Simulation summary

formula, space group, case, method, spread of the onset of absorption between polarisations with spin-orbit coupling [eV], limiting solar efficiency of a film 500 nm thick with spin-orbit coupling [%], electronic permittivity by independent particles with spin-orbit coupling
CuKTe, P6₃/mmc, "gap: HSE06, wavelength: 589, thickness: 500", "r²SCAN with spin-orbit coupling, by independent particles and with the shift to HSE06's gap", 1.86, 28.4, 6.14